First-principles data

* Sc₂SiS, (112̄0) thin film, parent-cubic {110} orientation, thickness of about 7 Å, with replacement of the outermost scandium by indium: HSEsol+SOC (remark: doubtful) density of states within about 0.2 eV of the Fermi level 0.149 states/eV per atom
* Ra2SrPtO6 (space group Fm-3m), (110) surface, 12.1 Å film: mBEEF density of states within about 0.2 eV of the Fermi level 1.030 states/eV per atom
* Ni₃GeSe₄ (space group I4̄2m, tetragonal): vdW-DF-cx density of states within about 0.2 eV of the Fermi level 0.759 states/eV per atom
* TaIr (space group I4₁/amd, tetragonal), (101)-oriented surface, 10.6-Å-thick slab: LDA density of states within about 0.2 eV of the Fermi level 0.828 states/eV per atom
* NiAgSe₃ (space group C2/m, monoclinic): LDA density of states within about 0.2 eV of the Fermi level 0.436 states/eV per atom
* MgZrSb2 (space group P-3m1), (10-10) surface, 14.1 Å film: r2SCAN+SOC density of states within about 0.2 eV of the Fermi level 0.308 states/eV per atom
* Sc₂NS (space group P6₃/mmc, hexagonal), (112̄0)-oriented surface, 5.0-Å-thick slab: GGA-PBEsol density of states within about 0.2 eV of the Fermi level 0.814 states/eV per atom
* Pd₄Si, (101) thin film, ~9 Å thick, outermost Pd replaced by Au: vdW-DF2 density of states within about 0.2 eV of the Fermi level 0.383 states/eV per atom
* V₈Mo (space group I4/mmm, tetragonal): HSE density of states within about 0.2 eV of the Fermi level 1.105 states/eV per atom
* Au₂Ag₁₂In₅, (100) thin film, ~13 Å thick, indexed on the ordered crystal's axes, outermost In replaced by Pd: HSE density of states within about 0.2 eV of the Fermi level 0.232 states/eV per atom
* ZrTaSnSe₆ (space group Cm, monoclinic), freestanding sheet, number of layers: 2: HSE06+D3(BJ) density of states within about 0.2 eV of the Fermi level 0.195 states/eV per atom
* Mg₃Y₃Ir₂Au (space group P6̄2m, hexagonal), (101̄0)-oriented surface, 12.7-Å-thick slab: GGA-PBEsol density of states within about 0.2 eV of the Fermi level 0.641 states/eV per atom
* TiMo8 (space group C2/m): TASK density of states within about 0.2 eV of the Fermi level 0.509 states/eV per atom
* Au₂In₂SnBi (space group R3m, rhombohedral), (112̄0)-oriented surface, 4.6-Å-thick slab: r²SCAN density of states within about 0.2 eV of the Fermi level 0.391 states/eV per atom
* Pd₂CuAl (space group I4/mmm, tetragonal), (100)-oriented surface, 6.0-Å-thick slab: r²SCAN (remark: doubtful) density of states within about 0.2 eV of the Fermi level 0.260 states/eV per atom
* CrRu₅ (space group Cm, monoclinic), (010)-oriented surface, 4.0-Å-thick slab: GGA-PBEsol density of states within about 0.2 eV of the Fermi level 1.231 states/eV per atom